DFT results

When hexagonal MoP is calculated with DFT (PBEsol) (remark: not checked against measurements), the λep is 0.268, the transport electron-phonon coupling constant λtr along a is 0.305, the transport EPC constant λtr (c axis) is 0.326 and the Allen-Dynes logarithmic average phonon frequency is 28.6 meV.
When half-Heusler MgCuSn is calculated with RPBE (remark: not checked against measurements), the λep is 0.291, the transport lambda from the Eliashberg transport spectral function, 2∫α²_trF(ω)/ω dω is 0.267 and the Allen-Dynes logarithmic average phonon frequency is 14.1 meV.
We ran DFT (PBEsol) on tetragonal Mo5Si3 [I4/mcm] (remark: not checked against measurements) and found that its λep is 0.492, its transport electron-phonon coupling constant λtr along a is 0.466, its transport EPC constant λtr (c axis) is 0.490 and its Allen-Dynes logarithmic average phonon frequency is 22.3 meV.
When YMgCu4 [F-43m] is calculated with RPBE (remark: not checked against measurements), the λep is 0.249, the transport lambda from the Eliashberg transport spectral function, 2∫α²_trF(ω)/ω dω is 0.247 and the Allen-Dynes logarithmic average phonon frequency is 14.7 meV.
We ran r2SCAN+SOC on Pt7Cu [Fm-3m] (remark: not checked against measurements) and found that its λep is 0.459, its transport lambda from the Eliashberg transport spectral function, 2∫α²_trF(ω)/ω dω is 0.465 and its Allen-Dynes logarithmic average phonon frequency is 11.6 meV.
We ran RPBE on Ti2SnC MAX phase [P63/mmc] (remark: not checked against measurements) and found that its λep is 0.256, its transport electron-phonon coupling constant λtr along a is 0.288, its transport EPC constant λtr (c axis) is 0.288 and its Allen-Dynes logarithmic average phonon frequency is 27.3 meV.
We ran RPBE on Ni3Sn [Pmmn] (with the a axis shorter than b) (remark: not checked against measurements) and found that its λep is 0.140, its transport electron-phonon coupling constant λtr along a is 0.144, its λtr (∥ b) is 0.141, its transport EPC constant λtr (c axis) is 0.144 and its Allen-Dynes logarithmic average phonon frequency is 16.5 meV.
When MgAlSi [Pnma] is calculated with RPBE (remark: not checked against measurements), the λep is 0.371, the transport electron-phonon coupling constant λtr along a is 0.357, the λtr (∥ b) is 0.369, the transport EPC constant λtr (c axis) is 0.368 and the Allen-Dynes logarithmic average phonon frequency is 20.3 meV.
When B2 TiRe is calculated with DFT (r2SCAN) (remark: not checked against measurements), the λep is 0.389, the transport lambda from the Eliashberg transport spectral function, 2∫α²_trF(ω)/ω dω is 0.381 and the Allen-Dynes logarithmic average phonon frequency is 17.2 meV.
We ran DFT (PBEsol) on ScNi2Si2 [I4/mmm] (remark: not checked against measurements) and found that its λep is 0.334, its transport electron-phonon coupling constant λtr along a is 0.363, its transport EPC constant λtr (c axis) is 0.384 and its Allen-Dynes logarithmic average phonon frequency is 21.6 meV.
We ran DFT (PBEsol) on Mo3B2 [P4/mbm] (remark: not checked against measurements) and found that its λep is 0.617, its transport electron-phonon coupling constant λtr along a is 0.616, its transport EPC constant λtr (c axis) is 0.652 and its Allen-Dynes logarithmic average phonon frequency is 26.7 meV.
We ran RPBE on SrPd5 [P6/mmm] (remark: not checked against measurements) and found that its λep is 0.341, its transport electron-phonon coupling constant λtr along a is 0.346, its transport EPC constant λtr (c axis) is 0.405 and its Allen-Dynes logarithmic average phonon frequency is 10.1 meV.